First-principles data

Within r²SCAN+rVV10, a free-standing (011) film of 8 cation layers cut from polar orthorhombic (Pca21) ZrO2 (polar axis c, with 3 H2O taken up on each face and 1 × (H⁺ taken off on the positive face and H⁺ added on the negative face) per 38 Å² cell) (remark: not checked against measurements; the bare film is only metastable) is found to have a ΔE_ads per cell for H2O on the clean film (negative for exothermic adsorption) of -9.701 eV.
An O atom (bonded to 3 In; 2.57 Å from the defect) at an O vacancy holding two H (charge 0; as two H on metals; the missing O was bonded to 3 In and 1 Ga; nearest metals Ga at 1.8 Å, In at 2.3 Å, In at 2.4 Å, In at 2.5 Å and In at 3.6 Å) in non-crystalline In–Ga–Zn oxide with [In]:[Ga]:[Zn] = 10:1:1 was studied in LAK on r²SCAN geometries (remark: such values missed their lab check; a learned potential made the glass; includes a lasting rearrangement of the glass), where its C_Q(¹⁷O) equals 4.25 MHz.
An O atom (bonded to 3 Ga; 3.81 Å from the defect) at interstitial H (charge -1; as a hydroxyl; nearest metals Ga at 2.6 Å, In at 2.7 Å, Ga at 2.8 Å, Ga at 2.9 Å and Ga at 3.2 Å) in non-crystalline In-Ga oxide of metal composition In:Ga = 1:5 was studied in HSE06 on r²SCAN geometries (remark: such values missed their lab check; a learned potential made the glass; metals trap two of the electrons, and in HSE06 such forms are almost never as stable as charge +1; includes a lasting rearrangement of the glass), where its C_Q(¹⁷O) equals 4.67 MHz.
Within r2SCAN, Sc incorporated on the Y sublattice in rhombohedral yttrium oxyfluoride (space group R-3m, No. 166) (remark: this charge state isn't settled) is found to have a shortest Sc–O separation, defect charge -3 of 2.04 Å and a Δr(Sc) from the lattice site, q = -3 of 0.17 Å.
BP (space group F-43m) (in shear on (111) along [-1-12], other stresses relaxed) was studied in RPBE (remark: not checked against measurements), where its engineering shear strain at peak shear stress equals 25.6 %.
Vacancy-mediated migration of Mn in dimolybdenum carbide (Mo2C) (space group Pbcn, No. 60) (substituting for Mo, with an Mo vacancy partner, cell setting a < c < b) was studied in PBEsol on r²SCAN geometries (remark: not checked against measurements), where its solute–vacancy binding energy (positive = attractive) equals 0.21 eV.
Within PBEsol on r²SCAN geometries, a recoiling O atom in SiO2 (α-quartz structure, bonded to 2 Si, 180-atom cell at 0 K, kicked about 3° off [10-10], 28° from pointing at a bonded neighbour, on a line that passes 0.8 Å from the Si atom 1.4 Å ahead, one trajectory after a recoil of 35.7 eV) (remark: not checked against measurements) is found to have a stored energy of the relaxed damage of 5.12 eV.
A Ge atom (bonded to 4 H) of intact adsorbed GeH4 on clean monoclinic HfO2(001) slab (surface coverage 0.95 nm⁻²) was studied in PBEsol ΔSCF on r²SCAN+rVV10 geometries (remark: not checked against measurements; the surface is metastable, as it has a lower form; a 3p hole stands in for the 3d one; at best metastable, as a reacted form is lower), where its Ge 3d5/2 binding energy shift relative to Ge bonded to 4 H in gas-phase GeH4 equals -0.27 eV.
monolayer α-In2Se3-type Al2SSe2 whose planes run S, Al, Se, Al, Se from the bottom (the polar form is the one with its fourfold metal below, uniform polarization reversal at fixed lattice, at the transition state) was studied in r²SCAN+rVV10 (remark: not checked against measurements), where its min. Al-S bond length (Al CN 6) equals 2.31 Å, its d_max(Al–S) for 6-coordinated Al equals 2.39 Å, its min. Al-Se bond length (Al CN 6) equals 2.35 Å and its d_max(Al–Se) for 6-coordinated Al equals 3.40 Å.
MoI4 adsorbed on Si-terminated tetragonal MoSi2(112) precovered with 6.5 CH3 per nm² (1.24 nm² cell) was studied in rev-vdW-DF2 (remark: this method missed its lab check on clean surfaces; the surface itself rearranges; the layer has a lower arrangement that the search missed; may include a further rebuilding of the surface), where its surface binding energy of the adsorbate, Eb (negative if bound) equals -0.49 eV.
Within HSE06 ΔSCF on r²SCAN+rVV10 geometries, a surface O atom (bonded to H and 2 Al, and to Ga of the adsorbate; donating 2 H bonds to O; 0.1 Å above the adsorbate-free surface's top heavy atom) beside the adsorbed product of the step O-H* + GaEt3 → O-GaEt2* + C2H6 on hydroxylated (0001) surface of α-Al2O3 with a bridging OH density of 15.3 nm⁻² (surface coverage 0.73 nm⁻²) (remark: its lab check passed, but had no case like this; the product may have lower forms) is found to have an O 1s core ionization energy (relative to the vacuum level of the surface with no adsorbate, calibrated using one experimental peak) of 536.17 eV and a binding energy offset of the oxygen 1s photoemission peak from the substrate's own peak of 2.01 eV.
Ta migration by the vacancy mechanism in Ni3Si (space group Pm-3m) (on Ni's site, paired with a vacancy of Ni) was studied in RPBE on r²SCAN geometries (remark: not checked against measurements; an upper bound; activation energies built on it missed their lab check), where its 3D migration barrier equals 0.85 eV and its maximum saddle-point energy of the dopant-moving jumps, with the lowest dopant–vacancy pair as zero equals 0.43 eV.